We ran r2SCAN+U on Ta₂NiBa₃O₉ (#164) (300 K) and found that its frequency at 50% cumulative lattice thermal conductivity for 100 nm grains is 101 1/cm and its frequency at 90% cumulative lattice thermal conductivity for 100 nm grains is 334 1/cm.

When CrSiF₆ (#2) (600 K) is calculated with r2SCAN+U, the frequency at 50% cumulative lattice thermal conductivity for 100 nm grains is 75 1/cm and the frequency at 90% cumulative lattice thermal conductivity for 100 nm grains is 663 1/cm.

We ran r2SCAN+rVV10 on BaSiAs₂ (#122) (600 K) and found that its frequency at 50% cumulative lattice thermal conductivity for 100 nm grains is 53 1/cm and its frequency at 90% cumulative lattice thermal conductivity for 100 nm grains is 155 1/cm.

We ran r2SCAN+rVV10 on Ag₂Sr₂SbP (#187) (600 K) and found that its frequency at 50% cumulative lattice thermal conductivity for 100 nm grains is 46 1/cm and its frequency at 90% cumulative lattice thermal conductivity for 100 nm grains is 137 1/cm.

When AlLi₃SiO₅ (#33) (600 K) is calculated with DFT-r2SCAN, the frequency at 50% cumulative lattice thermal conductivity for 100 nm grains is 109 1/cm and the frequency at 90% cumulative lattice thermal conductivity for 100 nm grains is 283 1/cm.

We ran DFT-r2SCAN on Ti₂Tb₂O₅S₂ (#139) (600 K) and found that its frequency at 50% cumulative lattice thermal conductivity for 100 nm grains is 87 1/cm and its frequency at 90% cumulative lattice thermal conductivity for 100 nm grains is 372 1/cm.

We ran r2SCAN+U on La2FeGeO6 (P-1) (at 300 K) and found that its frequency at 50% cumulative lattice thermal conductivity for 100 nm grains is 89 1/cm and its frequency at 90% cumulative lattice thermal conductivity for 100 nm grains is 479 1/cm.

We ran r2SCAN+U on FeGeF₆ (#2) (600 K) and found that its frequency at 50% cumulative lattice thermal conductivity for 100 nm grains is 66 1/cm and its frequency at 90% cumulative lattice thermal conductivity for 100 nm grains is 382 1/cm.

We ran r2SCAN+rVV10 on Sr₅As₂OSe (#36) (300 K) and found that its frequency at 50% cumulative lattice thermal conductivity for 100 nm grains is 51 1/cm and its frequency at 90% cumulative lattice thermal conductivity for 100 nm grains is 169 1/cm.

When RhZnBa₂O₆ (#225) (300 K) is calculated with DFT-r2SCAN, the frequency at 50% cumulative lattice thermal conductivity for 100 nm grains is 88 1/cm and the frequency at 90% cumulative lattice thermal conductivity for 100 nm grains is 385 1/cm.

When hexagonal FeGe (600 K) is calculated with DFT-r2SCAN, the frequency at 50% cumulative lattice thermal conductivity for 100 nm grains is 118 1/cm and the frequency at 90% cumulative lattice thermal conductivity for 100 nm grains is 233 1/cm.

When MgSb2Se4 (C2/m) (at 300 K) is calculated with r2SCAN+rVV10, the frequency at 50% cumulative lattice thermal conductivity for 100 nm grains is 39 1/cm and the frequency at 90% cumulative lattice thermal conductivity for 100 nm grains is 118 1/cm.